DFT results

At the DFT (PBEsol) level, trigonal indium tin bismuth antimonide In4Sn4BiSb3 (P3m1, trigonal) shows an electronic density of states near the Fermi level (within about 0.4 eV) of 0.427 states/eV per atom and an enthalpy of mixing ΔH_mix from the P3m1 end members InSnSb and InSnBi of 2.242 meV/atom.